{"formula": "ordered BeZnS0.5Te1.5", "sg": "Pmm2", "xc": "PET-MAD-S 1.6 (machine-learned potential)", "formation energy per atom [eV atom⁻¹]": -0.6}
{"formula": "Li2ZnSc2Se4S", "sg": "Cm", "xc": "r²SCAN", "avg. distance from Sc to its 4 NNs [Å]": 2.551}
{"formula": "Pd3NiZn2", "sg": "P4/mmm", "xc": "SevenNet-l3i5 (machine-learned potential)", "atomic volume [Å3/atom]": 14}
{"formula": "Zn5Sn3Se8", "sg": "R-3m", "xc": "PET-OMat-S (machine-learned potential)", "remark": "without LO-TO splitting", "ω_max(Γ) [cm⁻¹]": 165}
{"formula": "AlIn3P2Sb2", "sg": "Cm", "xc": "r²SCAN", "atomic volume [Å3/atom]": 28}
{"formula": "HfTa2VC2", "sg": "Pm", "case": "at the lattice parameters of TiTa2VC2", "xc": "GGA-PBEsol", "EPC constant λ": 0.176, "average distance an electron travels between collisions at room temperature [nm]": 12.41}
{"formula": "In5GaAs6", "sg": "P-4m2", "xc": "r²SCAN", "remark": "doubtful: the gap is so narrow that the bands may be crossed or inverted", "theoretical direct gap E_g,dir [eV]": 0.129}
{"formula": "BaS2", "sg": "I4/mcm", "xc": "GGA-PBEsol", "incompressibility [GPa]": 48}
{"formula": "Ge3As4", "sg": "I-43d", "xc": "LDA", "remark": "doubtful: it includes the strain energy of another functional's geometry", "formation energy per atom [eV atom⁻¹]": 0.2}
{"formula": "orthorhombic B19 nitinol", "xc": "vdW-DF-C09", "remark": "doubtful: the average over energy may be far from the value at the Fermi level itself, and can even change the other way", "D(E) averaged from about 0.2 eV below to about 0.2 eV above E_F [states/eV per atom]": 0.998}
{"formula": "Ti3NbC3N", "sg": "Amm2", "xc": "WC", "D(E) averaged from about 0.2 eV below to about 0.2 eV above E_F [states/eV per atom]": 0.330}
{"formula": "In4Ga3P3As4", "sg": "R3m", "case": "+1.5% uniaxial strain along [0001]", "xc": "HSE06", "theoretical electronic band gap [eV]": 0.6}